Calculated properties

When a sheet of monoclinic TiSn₂S₆ (titanium tin sulfide) (C2/m) (2 monolayers) is calculated with PBE+D3(BJ), the cleavage energy is 0.36 J/m². When a sheet of trigonal BrPTi (P3m1) (5 monolayers) is calculated with r²SCAN+D3(BJ), the cleavage energy is 0.47 J/m². When a sheet of monoclinic CrPS₄ (C2/m) (1 ML) is calculated with rev-vdW-DF2, the cleavage energy is 0.30 J/m². When a sheet of monoclinic Hf₂SnS₆ (hafnium tin sulfide) (C2/m) (2 monolayers) is calculated with SevenNet-0+D3(BJ) (machine-learned potential), the cleavage energy is 0.38 J/m². When a sheet of tetragonal ILaO (P4/nmm) (1 ML) is calculated with PBE+D3(BJ), the cleavage energy is 0.32 J/m². When a sheet of In3Ga3Se5Te (Cm) (1 layer) is calculated with r²SCAN+D3(BJ), the cleavage energy is 0.26 J/m². We ran PBE+D3(BJ) on a sheet of trigonal AsClMgZn (P3m1) (1 ML) and found that its cleavage energy is 0.34 J/m². When a sheet of trigonal SSeSn (P3m1) (1 ML) is calculated with PBE+D3, the cleavage energy is 0.31 J/m². We ran PBE+D3 on a sheet of romarchite (OSn) (2 monolayers) and found that its cleavage energy is 0.44 J/m². When a sheet of orthorhombic AgNO₂ (Imm2) (5 monolayers) is calculated with PET-OMAD-S+D3(BJ) (machine-learned potential), the cleavage energy is 0.56 J/m². When a sheet of orthorhombic Al₂ClP (Pmn2₁) (1 ML) is calculated with RPBE+D3, the cleavage energy is 0.12 J/m². We ran PET-MAD-S 1.6+D3(BJ) (machine-learned potential) on a sheet of monoclinic AsBi₂SbSeTe₅ (Pm) (2 monolayers) and found that its cleavage energy is 0.36 J/m². We ran DFT-LDA on a sheet of rhombohedral graphite (C) (3 monolayers) and found that its cleavage energy is 0.14 J/m². When a sheet of hexagonal BN (P-6m2) (4 monolayers) is calculated with r²SCAN+rVV10, the cleavage energy is 0.41 J/m². We ran DFT-LDA on a sheet of hexagonal WS₂ (tungsten sulfide) (P6₃/mmc) (2 monolayers) and found that its cleavage energy is 0.20 J/m². We ran PET-OMAD-S+D3(BJ) (machine-learned potential) on a sheet of SnPtS3Se (Pm) (1 layer) and found that its cleavage energy is 0.67 J/m².